r2SCAN+rVV10 predicts that HfCl4 adsorbed on a full inhibitor layer of (dimethylamino)dimethyl(3,3,3-trifluoropropyl)silane (bound by SiMe2(C2H4CF3)(NMe2) → SiC7H15NF3* + ½ H2; 1.9 per nm²), less one molecule per cell, on bare Ru(0001) (1.57 nm² cell) has a shortest chlorine–ruthenium distance, from the molecule to the surface of 2.45 angstrom, a shortest hafnium–ruthenium distance, from the molecule to the surface of 2.55 angstrom, a precursor Hf height above the top non-hydrogen atom of the undisturbed layer of -3.3 angstrom and a total Bader charge of the adsorbed molecule of -0.46 e.